Computed values

Calculations on In3AsSb2 (space group P3m1) with HSE06 yield a computed E_LUMO − E_HOMO of 0.076 eV.

Calculations on a neutral Au-site vacancy in BaGdAuSe₃ (space group #63) (36-site supercell, all Δμ = 0 relative to the elemental phases) with optPBE-vdW (remark: doubtful: it includes the strain energy of another functional's geometry) yield a defect formation enthalpy ΔHf of 0.2 eV.

With r2SCAN, we obtain for a (100)-cut slab of IrZn₈ (approximately 8 Å thick, {110} in cubic notation, with mercury replacing the outermost zinc) an electronic density of states near the Fermi level (within about 0.2 eV) of 0.346 states/eV per atom.

Calculations on BaSrLaTaO₆ (space group #8) with r2SCAN yield an average volume per atom of 16 A^3/atom.

With vdW-DF-cx, we obtain for a neutral Mn-on-Ir antisite (site 2 of 2) in Ti2MnIr2NiAl2 (space group P-4m2) (32-atom cell, from the pure elements) (remark: doubtful: it includes the strain energy of another functional's geometry) a defect formation enthalpy ΔHf of 1.8 eV.

Calculations on a Nb-on-Ta substitution (site 3 of 4) in Ta₄V₂C₃ (space group #156) (1/16 substitution) with PBEsol yield an electronic density of states near the Fermi level (within about 0.4 eV) of 0.440 states/eV per atom.

With HSE06, we obtain for the (11-20) surface of HfTi3Bi2P2 (space group P3m1) (9.2 Å film) an electronic density of states near the Fermi level (within about 0.2 eV) of 0.284 states/eV per atom.

With WC, we obtain for ordered Sn₀.₂₅Si₁.₇₅C (space group #8) (remark: doubtful: it includes the strain energy of another functional's geometry) a ΔEf of 0.4 eV per atom.

Calculations on Li₂Mg₂BiAs (space group #115) with r2SCAN yield a θD from the mean sound velocity of 317.4 K.

Calculations on an I-on-Br substitution in caesium hexafluorobromate (space group #166) (1/4 substitution) with revTPSS (remark: doubtful: it includes the strain energy of another functional's geometry) yield a substitution energy of -3.6 eV.

Calculations on a (010) film of Fe5Ni (about 15 Å thick ({110} on the underlying cubic axes), with Ru for the outermost Fe) with HSE06 yield a computed E_gap of 0.0 eV.

With HSE06, we obtain for Pt₅Ni₄Cu (space group #123) a net magnetic moment μ of 0.6 μ_B/atom.

With r2SCAN, we obtain for a neutral Cu-site vacancy in MoCuAl₂ (space group #123) (32-site supercell) (remark: doubtful) a total spin moment per cell of 4.43 μ_B.

Calculations on potassium difluoroiodate (space group #29) with PBEsol yield a computed max. energy gap near EF of 4.010 eV and a computed E_LUMO − E_HOMO of 4.010 eV.

With CAM-B3LYP, we obtain for triclinic CaGe₂O₅ a computed max. energy gap near EF of 7.808 eV and a computed E_LUMO − E_HOMO of 7.808 eV.

Calculations on Sc₄Mn₄Pb₃Si (space group #107) with r2SCAN yield a ΔEf of -0.4 eV per atom.